Within derived from the RPA on a second structure type (on r2SCAN's orbitals), AuInZr (F-43m) (type: ZrBeSi) is found to have a magnitude of the RPA energy difference from the ZrBeSi-type phase of 37 meV/atom. Within derived from the RPA on a second structure type (on r2SCAN's orbitals), BaKSb (F-43m) (type: ZrBeSi) is found to have a magnitude of the RPA energy difference from the ZrBeSi-type phase of 54 meV/atom.